1. diamond cubic Si, pair made of Al at a substitutional site and Pt at a substitutional site, charge 0, spin 1/2, about C1 symmetry, nucleus: Si with 3 Si at 2.34 to 2.36 Å and 1 Pt at 2.35 Å, with the most spin: HSE06 integrated spin magnetization in the atom's Voronoi volume 0.205 electrons, PAW-sphere s spin population of the atom 0.009 electrons, PAW-sphere p spin population of the atom 0.079 electrons